DFT results

| compound | symmetry | method | ΔHf [eV atom⁻¹] |
|---|---|---|---|
| tetragonal CCo4Fe4N | P4/mmm, tetragonal | PBEsol | 0.02 |